First-principles data

When the (2-21) MoNa4O2N2 surface (#2) (terminated by Na (out of Na4MoO2) over N, Na3MoO2 (out of Na4MoO2) and N) is calculated with r2SCAN, the vertical relaxation of surface sodium (negative towards the centre of the slab) is -0.29 Å. We ran r2SCAN+rVV10 with HSE06 band edges on a Cl_S center in NbS3 (#14) (atomic position 4e: 0.13, 0.07, 0.92) and found that its number of unpaired electrons (q = +1) is 0.00, its number of unpaired electrons (q = 0) is 1 and its number of unpaired electrons (q = -1) is 0.00.